r²SCAN+rVV10 run on nickel vanadium sulfide NiV2S5 (Cmcm, #63) finished: Ni 3d projected DOS at the Fermi level (states/eV per Ni atom) = 0.14, V 3d projected DOS at the Fermi level (states/eV per V atom) = 0.30, S 3p projected DOS at the Fermi level (states/eV per S atom) = 0.081
r2SCAN meta-GGA run on intermetallic YScCu2 (P4/mmm, #123) finished: Y 4d projected DOS at the Fermi level (states/eV per Y atom) = 0.69, Sc 3d projected DOS at the Fermi level (states/eV per Sc atom) = 0.79, Cu 3d projected DOS at the Fermi level (states/eV per Cu atom) = 0.095
r2SCAN meta-GGA run on intermetallic Sr2AuIn5 (Cmcm, #63) finished: Sr 4d projected DOS at the Fermi level (states/eV per Sr atom) = 0.39, Au 5d projected DOS at the Fermi level (states/eV per Au atom) = 0.046, In 5s projected DOS at the Fermi level (states/eV per In atom) = 0.056, In 5p projected DOS at the Fermi level (states/eV per In atom) = 0.29
r²SCAN+rVV10 run on Sn3Sb2As (I4/mmm) finished: Sn 5s projected DOS at the Fermi level (states/eV per Sn atom) = 0.11, Sn 5p projected DOS at the Fermi level (states/eV per Sn atom) = 0.22, Sb 5s projected DOS at the Fermi level (states/eV per Sb atom) = 0.030, Sb 5p projected DOS at the Fermi level (states/eV per Sb atom) = 0.35, As 4s projected DOS at the Fermi level (states/eV per As atom) = 0.030, As 4p projected DOS at the Fermi level (states/eV per As atom) = 0.28
r2SCAN meta-GGA run on FeNi3Zn (C2/m) finished: Fe 3d projected DOS at the Fermi level (states/eV per Fe atom) = 0.65, Ni 3d projected DOS at the Fermi level (states/eV per Ni atom) = 0.59, Zn 3d projected DOS at the Fermi level (states/eV per Zn atom) = 0.012
r2SCAN meta-GGA run on intermetallic NbWMo4 (C2/m, #12) finished: Nb 4d projected DOS at the Fermi level (states/eV per Nb atom) = 0.41, W 5d projected DOS at the Fermi level (states/eV per W atom) = 0.39, Mo 4d projected DOS at the Fermi level (states/eV per Mo atom) = 0.40
r2SCAN meta-GGA run on Pd5InBi (P4/mmm) finished: Pd 4d projected DOS at the Fermi level (states/eV per Pd atom) = 0.13, In 5s projected DOS at the Fermi level (states/eV per In atom) = 0.039, In 5p projected DOS at the Fermi level (states/eV per In atom) = 0.19, Bi 6s projected DOS at the Fermi level (states/eV per Bi atom) = 0.047, Bi 6p projected DOS at the Fermi level (states/eV per Bi atom) = 0.31
r2SCAN meta-GGA run on intermetallic ScTi2V (P4/mmm, #123) finished: Sc 3d projected DOS at the Fermi level (states/eV per Sc atom) = 0.53, Ti 3d projected DOS at the Fermi level (states/eV per Ti atom) = 0.77, V 3d projected DOS at the Fermi level (states/eV per V atom) = 0.54
r2SCAN meta-GGA run on Ca2MnPd3Ge4 (P-4m2) finished: Ca 3d projected DOS at the Fermi level (states/eV per Ca atom) = 0.29, Mn 3d projected DOS at the Fermi level (states/eV per Mn atom) = 0.47, Pd 4d projected DOS at the Fermi level (states/eV per Pd atom) = 0.27, Ge 4s projected DOS at the Fermi level (states/eV per Ge atom) = 0.050, Ge 4p projected DOS at the Fermi level (states/eV per Ge atom) = 0.47
r2SCAN meta-GGA run on intermetallic Mg2Ag4Ga5 (Immm, #71) finished: Ag 4d projected DOS at the Fermi level (states/eV per Ag atom) = 0.061, Ga 4s projected DOS at the Fermi level (states/eV per Ga atom) = 0.094, Ga 4p projected DOS at the Fermi level (states/eV per Ga atom) = 0.44
r2SCAN meta-GGA run on intermetallic Y4Rh2Zn5 (P2/m, #10) finished: Y 4d projected DOS at the Fermi level (states/eV per Y atom) = 0.93, Rh 4d projected DOS at the Fermi level (states/eV per Rh atom) = 0.37, Zn 3d projected DOS at the Fermi level (states/eV per Zn atom) = 0.010
r2SCAN meta-GGA run on calcium platinum gallium germanide Ca2Pt3GaGe4 (P-4m2, #115) finished: Ca 3d projected DOS at the Fermi level (states/eV per Ca atom) = 0.29, Pt 5d projected DOS at the Fermi level (states/eV per Pt atom) = 0.29, Ga 4s projected DOS at the Fermi level (states/eV per Ga atom) = 0.069, Ga 4p projected DOS at the Fermi level (states/eV per Ga atom) = 0.18, Ge 4s projected DOS at the Fermi level (states/eV per Ge atom) = 0.067, Ge 4p projected DOS at the Fermi level (states/eV per Ge atom) = 0.39